Crystal; Symmetry; Functional; Remark; Net magnetic moment [μB/atom]
ScTiB4; P6/mmm; DFT (r2SCAN); -; 0.00
Li5Al10Nb3V2N20; P2_1/m; DFT (r2SCAN); -; 0.00
CoNb2O6; P42/mnm; r2SCAN+U; -; 0.00
BaCeAs2; Fd-3m; r2SCAN+rVV10; -; 0.00
Ho2Fe3Si5; P4/mnc; DFT (r2SCAN); "4f moments left out; the magnetic order is undecided"; 0.00
Cs4CuCdSnAs; Pmma; DFT (r2SCAN); -; 0.00
In3Sn(PF6)3Cl2; P1; r2SCAN+rVV10; -; 0.00
Pt2SnO6; C2/m; hybrid DFT (HSE06); -; 0.00
SrLaFeMoO6; P21; DFT (r2SCAN); -; 0.30
LuSe2; Pnma; vdW-DF-cx; -; 0.00
GaSnNbO6; P-42_1m; hybrid DFT (HSE06); -; 0.00
zirconium tritelluride; P2_1/m; r2SCAN+rVV10; -; 0.00